Calculated properties

Zn2Cd4Se3Te3 in P3m1, trigonal, Hg replacing Cd (site 4 of 4), 1 of 12 replaced; r2SCAN meta-GGA; calculated widest band gap in the vicinity of the Fermi level 0.621 eV; calculated highest occupied to lowest unoccupied eigenvalue gap 0.621 eV
Ga2Pt2Ca, (100)-oriented film, ~8 Å thick, indexed on the ordered crystal's axes, outermost Ca replaced by Sr; r2SCAN meta-GGA; work function φ 3.61 eV
ecandrewsite (TiZnO3), Na replacing Ti, 1 of 8 replaced; DFT (PBEsol); substitutional energy 10.27 eV
In3Sc4YN8 in Pm, monoclinic, P replacing N (site 5 of 8), 1 of 16 replaced; optB88-vdW (remark: doubtful: it includes the strain energy of another functional's geometry); substitutional energy 2.80 eV
TlMgCsCl6 in P312, trigonal, (11-20) facet, d_slab = 13.3 Å; HLE16; calculated VBM–CBM gap 1.79 eV
Fe6Ge2P in P-62m, hexagonal, (10-10) facet, d_slab = 16.4 Å; HSE06 hybrid DFT (remark: doubtful: it includes the strain energy of another functional's geometry); γ_surf 1.19 J m⁻²
PbSi3C2Ge2 in Fmm2, orthorhombic; DFT (PBEsol); mean density of states in a window of roughly ±0.4 eV centred on EF 0.279 states/eV per atom
TaTlF6 in Fm-3m, cubic; DFT (PBEsol); elastic constant C44 1.10 GPa; ν_VRH 0.371